With rev-vdW-DF2, we obtain for bulkward diffusion of F at tetragonal-phase MoSi$_{2}$(110) (Mo/Si termination) (the most weakly bound atom of an adsorbed layer of 5.6 F atoms/nm² (3 per cell), with the others left on the surface, from its most stable site on the surface to that 2.15 to 4.3 Å deep) (remark: not checked against measurements; a lower route may have been missed; rough, as the saddle is mainly a motion of other atoms; the saddle leads to a state with a displaced host atom) a zero-point correction to the barrier of 0 eV and a rate prefactor (300 °C) of 1.2e+12 s⁻¹.